| compound | case | method | remark | result |
|---|---|---|---|---|
| amorphous Ga2O3 | Ga atom (with a share of the trapped electrons; neighbours O at 1.85, 1.89 and 1.92 Å; nearest metal Ga at 2.41 Å; 5.18 Å from the defect) at interstitial H (charge -1; as a hydroxyl; nearest metals Ga at 2.4 Å, Ga at 2.6 Å, Ga at 2.8 Å, Ga at 2.8 Å and Ga at 2.9 Å) | LAK on r²SCAN geometries | such values missed their lab check; a learned potential made the glass; metals trap two of the electrons | quadrupole coupling C_Q of ⁷¹Ga -23.1 MHz; field-gradient asymmetry η 0.74 |
| amorphous In-Ga mixed oxide with a molar In-to-Ga ratio of 1:5 | Ga atom (bonded to 5 O; to 4 O without the defect; 3.85 Å from the defect) at an O vacancy (charge +2; the missing O was bonded to 2 In and 2 Ga; nearest metals Ga at 1.7 Å, Ga at 2.2 Å, In at 2.5 Å, In at 2.9 Å and Ga at 3.1 Å) | HSE06 on r²SCAN geometries | such values missed their lab check; a learned potential made the glass; includes a lasting rearrangement of the glass; the sign means little, as η is near 1 | quadrupole coupling C_Q of ⁷¹Ga 25.2 MHz |
| amorphous Ga-Zn mixed oxide with a molar Ga-to-Zn ratio of 2:1 | Ga atom (bonded to 4 O at 1.84 to 1.86 Å) (the lower in coupling of 2 such), quenched, defect-free, sample ID 3 | DFT-r2SCAN | such values missed their lab check; a learned potential made the glass | quadrupole coupling C_Q of ⁷¹Ga 5.5 MHz; field-gradient asymmetry η 0.86 |
| amorphous Ga-Zn mixed oxide with a molar Ga-to-Zn ratio of 5:1 | Ga atom (bonded to 4 O; 2.99 Å from the defect) at an O vacancy (charge 0; the missing O was bonded to 3 Ga; nearest metals Ga at 1.5 Å, Ga at 1.7 Å, Ga at 2.9 Å, Ga at 3.0 Å and Zn at 3.5 Å) | LAK on r²SCAN geometries | such values missed their lab check; a learned potential made the glass; the sign means little, as η is near 1 | quadrupole coupling C_Q of ⁷¹Ga 15.5 MHz |
| amorphous In-Ga mixed oxide with a molar In-to-Ga ratio of 1:2 | Ga atom (bonded to 5 O at 1.84 to 2.07 Å), quenched, defect-free, sample ID 4 | DFT-r2SCAN | such values missed their lab check; a learned potential made the glass | quadrupole coupling C_Q of ⁷¹Ga -19.4 MHz; field-gradient asymmetry η 0.47 |
| In-Ga-Zn oxide (amorphous, 1:4:1 metal atomic ratio) | Ga atom (bonded to 5 O; to 4 O without the defect; 2.84 Å from the defect) at an O vacancy (charge +2; the missing O was bonded to 3 Ga; nearest metals Ga at 2.4 Å, Ga at 2.8 Å, Ga at 2.9 Å, Ga at 3.2 Å and Ga at 3.3 Å) | HSE06 on r²SCAN geometries | such values missed their lab check; a learned potential made the glass; includes a lasting rearrangement of the glass | quadrupole coupling C_Q of ⁷¹Ga -15.8 MHz |